First-principles data

crystal, theory, remark, calculated insulator bandgap E_g [eV]
1L-MoSe2 channel with an amorphous Al0.5Zr0.5O1.27N0.32 dielectric, dielectric-dependent PBE0, a learned potential made the glass; this method failed its lab check, 4.922